First-principles data

crystal & symmetry & system & method & electron affinity [eV] \\
\hline
Hf$_2$S$_3$O & P2$_1$, monoclinic & (0 0 1) slab, 6.6 Å film & PBE & 4.25 \\